Calculated properties

formula  symmetry  system  method  remark  result
c-BP  -  -  DFT-HSE06  -  distance from P to B (the 4 nearest B) 1.96 Å; stretching force constant between P and B (the 4 nearest B) 10.1 eV/Å²
cubic BAs  F-43m  interstitial P, charge -1  DFT-PBEsol  from a small supercell, whose images affect the defect strongly  distance from P to B (the nearest B) 1.87 Å; stretching force constant between P and B (the nearest B) 14.0 eV/Å²; distance from P to B (the 2nd nearest B) 1.92 Å; stretching force constant between P and B (the 2nd nearest B) 11.3 eV/Å²; distance from P to As (the nearest As) 2.12 Å; stretching force constant between P and As (the nearest As) 18.2 eV/Å²